| formula | space group | theory | result |
|---|---|---|---|
| CdPdHf2O7 | #63 | r2SCAN+rVV10 | ρ 9.06 g/cm^3; energy of cohesion 6.04 eV per atom |
| V2WAu2C2 | #194 | DFT-r2SCAN | ρ 13.12 g/cm^3; E_hull (compound itself excluded from the hull) 148 meV per atom; energy of cohesion 5.84 eV per atom; Fermi-level density of states 0.45 per eV per atom |
| C6H5O3N | P21 | r2SCAN+rVV10 | ρ 1.69 g/cm^3; E_hull (compound itself excluded from the hull) 210 meV per atom; energy of cohesion 5.19 eV per atom |
| GeSi15C16 | #156 | r2SCAN+rVV10 | ρ 3.42 g/cm^3; E_hull (compound itself excluded from the hull) 23 meV per atom; energy of cohesion 6.52 eV per atom |